According to DFT (PBEsol), rhombohedral zinc germanium dinitride (ZnGeN2) in R-3m (-1% biaxial strain in the (0001) plane) has an ε_⊥ (normal to the (0001) plane) of 0.451 %. At the DFT (PBEsol) level, w-indium mononitride (+1.5% biaxial strain in the (0001) plane) shows an ε_⊥ (normal to the (0001) plane) of -1.226 %. According to DFT (PBEsol), hexagonal Ti2AlN in P6_3/mmc (-1% biaxial strain in the (0001) plane) has an ε_⊥ (normal to the (0001) plane) of 0.627 %. According to DFT (PBEsol), trigonal MgZnO2 in P3m1 (-1.5% biaxial strain in the (0001) plane) has an ε_⊥ (normal to the (0001) plane) of 1.659 %. According to r2SCAN meta-GGA, hexagonal SiSn in P6_3mc (+1.5% biaxial strain in the (0001) plane) has an ε_⊥ (normal to the (0001) plane) of -0.472 %. According to DFT (PBEsol), trigonal Pt2Ga3 in P-3m1 (+0.75% biaxial strain in the (0001) plane) has an ε_⊥ (normal to the (0001) plane) of -0.790 %. According to r2SCAN meta-GGA, MgCN2 in R-3m (-1.2% biaxial strain in the (0001) plane) has an ε_⊥ (normal to the (0001) plane) of 0.358 %. At the PBE+D3(BJ) level, 2H-stannic sulfide (-3% biaxial strain in the (0001) plane) shows an ε_⊥ (normal to the (0001) plane) of 2.401 %.